formula, case, method, remark, "passivation energy with atoms taken from or released to H₂ and O₂ molecules, EF at mid-gap of Si (negative exothermic) [eV]", "reaction energy for passivation by H₂O with release of 1/2 H₂ (EF at Si mid-gap, negative = exothermic) [eV]"
an O vacancy with added OH near the interface of Si4O5N2 on Si(001), 0.3 Å into the amorphous Si4O5N2 from interface 1, DFT (r2SCAN), one site in one model; a lower structure may be missing; its depth differs with its charge; not checked against measurements, -3.13, -0.65